Computed values

Compound  Space group  Case  Theory  Remark  Result
tetragonal Ba₂Au₃Sn₄As  P4̄m2  -  PET-MAD-S 1.6 (machine-learned potential)  -  single-crystal elastic constant C44 23.88 GPa; polycrystalline Poisson's ratio ν (Hill average) 0.354; longitudinal acoustic velocity (polycrystalline average) 3.084 km/s; aggregate shear-wave velocity VS 1.464 km/s; elastic-constant Debye temperature TD 163.9 K
CdB2GeO6  R-3  -  r²SCAN  -  me* 0.48 m₀
rhombohedral Ca₂NiPdO₆  R3̄  R3̄ atomic arrangement with 100% mixed pairs  HSE06  -  mean atomic volume 11.8 A^3/atom
W2MoSe4Te2  P3m1  +1.5% biaxial strain in the (0001) plane  SCAN  -  hole effective mass mh* harmonically averaged over directions 0.895 m₀
PtPdGe2  Pmn21  +1.5% biaxial strain in the (001) plane, other dimensions held  r²SCAN  -  density of states within about 0.2 eV of the Fermi energy 0.255 states/eV per atom; strain-induced change in total energy 7.262 meV per atom; half-trace of the in-plane stress tensor (compression negative) 4.586 GPa
trigonal GaAl₃SbAs₃  P3m1  ε_biax = +2.4% in the (0001) plane  rev-vdW-DF2  -  calculated band gap 0.00 eV
HfNb3Co8Al4  Pm-3m  -  HSE06  doubtful: it includes the strain energy of another functional's geometry  formation energy per atom -0.56 eV per atom
orthorhombic cobalt disilicide (CoSi₂)  Pnnm  -  RPA@r²SCAN  -  ΔE relative to I4/mcm 124.4 meV per atom